{"formula": "Mn2 Rh3 Sb1", "sg": "P3̄m1", "xc": "PET-OMat-S (machine-learned potential)", "elastic constant C44 [GPa]": 37.86, "Poisson's ratio (Hill average)": 0.386, "longitudinal speed of sound in a polycrystal [km/s]": 4.755, "transverse speed of sound in a polycrystal [km/s]": 2.047, "elastic Debye temperature [K]": 278.1}
{"formula": "F8 Na2 U1", "sg": "I4/mmm", "case": "+3.6% biaxial strain parallel to (001), zero out-of-plane strain", "xc": "TASK", "calculated band gap [eV]": 3.8}
{"formula": "Co1 Pd2", "sg": "C2/m", "case": "non-spin-polarized", "xc": "AM05", "remark": "doubtful: it includes the strain energy of another functional's geometry", "energy relative to the ferromagnetic start [meV per Co atom]": 455.2}
{"formula": "Fr1 Li3 S2", "sg": "P3̄m1", "xc": "DFT-PBEsol", "density [g/cm³]": 2.665, "mean distance to the nearest neighbour [Å]": 2.492, "lattice constant a [Å]": 5.869, "lattice constant c [Å]": 6.433, "mean distance from the Li site to its 2 nearest neighbours [Å]": 2.226}
{"formula": "C26H8Br2F14N2O4", "sg": "P-1", "case": "at 1 GPa", "xc": "rVV10", "mean electron effective mass [electron masses]": 2.13}
{"formula": "Hf1 Se6 Zr5", "sg": "P6̄2m", "xc": "DFT-r2SCAN", "bulk modulus [GPa]": 104}
{"formula": "Ba1 Ca1 Co2 O8", "sg": "C2", "xc": "CHGNet 0.3.0 (machine-learned potential)", "remark": "without LO-TO splitting", "highest zone-center phonon frequency [cm⁻¹]": 730}
{"formula": "Mn3 O8 Se1", "sg": "P2", "xc": "DFT-PBEsol", "remark": "not the ground state", "formation energy [eV per atom]": -1.4}
{"formula": "Mo1 S3", "sg": "P6₃", "xc": "DFT-PBEsol", "volume [Å³ per atom]": 20}
{"formula": "As4 Be2 Pb1 Sn1", "sg": "I4̄", "xc": "DFT-HSE06", "remark": "doubtful: it includes the strain energy of another functional's geometry", "formation energy [eV per atom]": -0.2}
{"formula": "Ba1 Cu1 O2", "sg": "P4/nmm", "xc": "DFT-r2SCAN", "volume [Å³ per atom]": 15}
{"formula": "Ba2SrSn3O9", "sg": "Cmmm", "xc": "rigid-ion Morse (force field)", "bulk modulus [GPa]": 154}
{"formula": "Ga1 N2 Ni1 Zr4", "sg": "P6̄m2", "xc": "DFT (LDA)", "density of states within about 0.2 eV of the Fermi level [states/eV per atom]": 0.697}
{"formula": "Cl6 Ni1 Ti1", "sg": "P3̄1m", "xc": "vdW-DF-cx", "hole mass (harmonic mean over directions) [m_e]": 1.285, "largest spin moment on one atom [μB]": 1.339}
{"formula": "C6 Ge3 Sn1", "sg": "I4̄m2", "xc": "GFN1-xTB (tight binding)", "elastic Debye temperature [K]": 643.0}
{"formula": "Ta5 Zn3", "sg": "I4/mcm", "xc": "DFT-r2SCAN", "volume [Å³ per atom]": 16}
{"formula": "F2 Zn1", "sg": "Fm3̄m", "xc": "HISS", "calculated band gap [eV]": 7.1, "experiment": "F2 Zn1 (P42/mnm): band gap = 7.0 eV"}
{"formula": "Cr1 Fe3", "sg": "P4/mmm", "xc": "DFT-PBEsol", "formation energy [eV per atom]": 0.1}
{"formula": "Al2 Mn7 O6", "sg": "C2/m", "xc": "DFT-HSE06", "calculated band gap [eV]": 0.0}
{"formula": "Ca1 O6 Pb1 Ti2", "sg": "Amm2", "xc": "DFT-HSE06", "calculated band gap [eV]": 3.6}
{"formula": "Ga1 Nb1 O4", "sg": "C2/m", "case": "biaxially strained by +1.5% in the (001) plane", "xc": "DFT-r2SCAN", "remark": "doubtful", "hole mass (harmonic mean over directions) [m_e]": 2.600}
{"formula": "Bi2 Na2 O2 S1 Se1", "sg": "Cmm2", "case": "Cmm2 ordered phase", "xc": "DFT-PBEsol", "remark": "doubtful: it relaxed to a cell whose proportions differ from the given one's by over 8%", "mean electron effective mass [electron masses]": 0.24}
{"formula": "Cu4Co8Sn3Si", "sg": "R-3m", "case": "at 8 GPa", "xc": "DFT-r2SCAN", "density of states within about 0.4 eV of the Fermi level [states/eV per atom]": 0.891, "spin polarisation near the Fermi level [%]": -48.84, "largest spin moment on one atom [μB]": 1.028}
{"formula": "N1 O2 Pb1 Ta1", "sg": "P4mm", "xc": "DFT-r2SCAN", "volume [Å³ per atom]": 14}
{"formula": "Co1 Nb5 Si2", "sg": "P4̄m2", "xc": "PET-OMat-S (machine-learned potential)", "remark": "without LO-TO splitting", "highest zone-center phonon frequency [cm⁻¹]": 304}
{"formula": "Li2 Na1 Rh3 S6", "sg": "R3̄", "case": "uniaxial [0001] strain of +1.6%, laterally clamped", "xc": "DFT-r2SCAN", "hole mass (harmonic mean over directions) [m_e]": 1.360, "energy relative to the unstrained cell [meV/atom]": 1.231, "uniaxial stress, positive in tension [GPa]": 1.464}
{"formula": "Al2 B3 N3 P2", "sg": "R3m", "xc": "vdW-DF2", "volume [Å³ per atom]": 11}
{"formula": "Mg5 Ni3 O8", "sg": "R3̄m", "case": "spin-parallel state", "xc": "DFT-HSE06", "largest spin moment on one atom [μB]": 1.698}
{"formula": "Hg1 Pb2 Se3 Sn1 Te1", "sg": "Pm", "case": "P = 1.5 GPa", "xc": "PET-MAD-S 1.6 (machine-learned potential)", "volume [Å³ per atom]": 28}
{"formula": "Au2 Ba2 Zn1", "sg": "C2/m", "case": "biaxially strained by -1.6% in the (001) plane", "xc": "DFT-PBEsol", "density of states within about 0.2 eV of the Fermi level [states/eV per atom]": 0.625, "energy relative to the unstrained cell [meV/atom]": 2.407, "mean in-plane stress, positive in tension [GPa]": -0.856}
{"formula": "Bi1 Ca1 Cu1", "sg": "F4̄3m", "xc": "DFT-PBEsol", "transverse speed of sound in a polycrystal [km/s]": 2.167, "elastic Debye temperature [K]": 249.1}
{"formula": "Cr1 P1 Pd1 Pt4", "sg": "P4/mmm", "xc": "DFT-HSE06", "density of states within about 0.2 eV of the Fermi level [states/eV per atom]": 0.403, "spin polarisation near the Fermi level [%]": 68.50, "largest spin moment on one atom [μB]": 3.461}